HISS run on TaMoN [P4/nmm], Ag on the Ta site, on 1 of 8 sublattice sites finished: density of states within about 0.4 eV of the Fermi level = 0.207 states/eV per atom
HSE06 run on RuCo2NiAl4 [P4/mmm], neutral Ru monovacancy, supercell of 32 atoms finished: density of states within about 0.4 eV of the Fermi level = 0.332 states/eV per atom
HSE06 run on Y2BiO2 [I4/mmm], Sn on the Bi site, on 1 of 5 sublattice sites finished: density of states within about 0.4 eV of the Fermi level = 0.130 states/eV per atom
OFR2 run on Sc3Zn4Si2 [P31m], Ga substituting for Si, 1 in 6 finished: density of states within about 0.4 eV of the Fermi level = 0.324 states/eV per atom
HISS run on TiCoAl [P63/mmc] (remark: doubtful: the average over energy may be far from the value at the Fermi level itself, and can even change the other way) finished: density of states within about 0.4 eV of the Fermi level = 0.170 states/eV per atom
PBEsol run on Ta3Zr3GaBi2 [P-62m] (remark: doubtful: the cell's symmetry or starting geometry may have kept it from a lower structure) finished: density of states within about 0.4 eV of the Fermi level = 0.936 states/eV per atom
r2SCAN run on Ti2Ta2C3 [P-1] finished: density of states within about 0.4 eV of the Fermi level = 0.329 states/eV per atom
BEEF-vdW run on Ta3Ru4Cu [Pmmm], neutral Ta monovacancy (14-fold site), supercell of 32 atoms finished: density of states within about 0.4 eV of the Fermi level = 0.538 states/eV per atom
HSEsol run on Ti6CuAl [P-6m2] finished: density of states within about 0.4 eV of the Fermi level = 0.918 states/eV per atom
r2SCAN run on InGa2Sb3 [C2] finished: density of states within about 0.4 eV of the Fermi level = 0.351 states/eV per atom
r2SCAN run on CaAu2In [Fm-3m] finished: density of states within about 0.4 eV of the Fermi level = 0.346 states/eV per atom
r2SCAN run on Cu9ZnGa2 [P4/mmm], neutral Zn monovacancy, supercell of 48 atoms finished: density of states within about 0.4 eV of the Fermi level = 0.282 states/eV per atom
OFR2 run on TiMo3S6Se2 [Pmm2], neutral Mo antisite on the Ti site, supercell of 48 atoms finished: density of states within about 0.4 eV of the Fermi level = 0.271 states/eV per atom
HISS run on Y3AlO [R-3m], Fe on the Al site, on 1 of 7 sublattice sites finished: density of states within about 0.4 eV of the Fermi level = 0.476 states/eV per atom, spin polarisation near the Fermi level = -2.98 %, largest spin moment on one atom = 3.252 μB
PBEsol run on inverse Heusler Mn2CoGe [F-43m], Ni substituting for Ge, 1 in 8 (remark: doubtful: the average over energy may be far from the value at the Fermi level itself, and can even change the other way) finished: density of states within about 0.4 eV of the Fermi level = 0.825 states/eV per atom, spin polarisation near the Fermi level = 41.28 %
HSE06 run on Pd2Au5Zn [Pbam], Ni substituting for Au (site 3 of 3), 1 in 20 finished: density of states within about 0.4 eV of the Fermi level = 0.250 states/eV per atom